cubic AuLi<sub>2</sub>Ge [F-43m, No. 216], -0.8% strain applied along the [001] axis
functional: PBEsol
density: 8.126 g/cc
mean distance to the closest neighbouring atom: 2.660 Å
min. Au–1NN distance: 2.660 Å
d<sub>max</sub> from Au to its first coordination shell: 2.660 Å
mean lateral strain ε<sub>lat</sub>: 0.331 %

delta-Al<sub>3</sub>Ni<sub>2</sub>
functional: PBEsol
DOS within ~0.2 eV of E<sub>F</sub>: 0.284 states/eV per atom